| Formula | Symmetry | Functional | Atomic volume [Å3/atom] |
|---|---|---|---|
| Ni2Pd5Cu4Au intermetallic | P4/mmm, tetragonal | r2SCAN | 13.3 |
| CaCuMgVSe4 | P21/m | r2SCAN | 22.2 |
| Fe1 Ge1 S2 | Pnma, orthorhombic | r2SCAN+rVV10 | 21.0 |
| scandium titanium tin oxide (Sc2TiSnO6) | P21/m, monoclinic | r2SCAN+rVV10 | 13.5 |
| O1 Se2 Ti2 | P-3m1, trigonal | r2SCAN+rVV10 | 17.0 |
| tin tantalum oxide (SnTaO4) | P2/c, monoclinic | r2SCAN+rVV10 | 12.7 |
| copper vanadium oxide (Cu3VO6) | C2/c, monoclinic | r2SCAN | 12.3 |
| hafnium silicide (Hf2Si3) | Pmmn, orthorhombic | r2SCAN | 16.5 |
| Sr5Sn2Ge | Ima2 | r2SCAN | 36.3 |
| Sb2 Sr4 Te1 | I-42d, tetragonal | r2SCAN+rVV10 | 35.1 |
| BiCoGeO5 | P212121 | r2SCAN+U+rVV10 | 11.0 |
| Fe6 Mn1 O32 P8 | Pm, monoclinic | r2SCAN+U | 11.5 |